Calculated properties

According to r²SCAN, P on the Ni site at the (011) twin boundary in MnP-type NiSi (solute replacing Ni at 3.1 Å from the GB plane, coverage of 1 atom per 0.66 nm²) (remark: not checked against measurements) has a bulk-to-segregation-site energy difference for the solute, substitutional in bulk NiSi as reference (negative = exothermic segregation) of -0.27 eV.